Zn6S3Se2Te (P31m, No. 157) by Stillinger-Weber (force field) → bulk modulus 81 GPa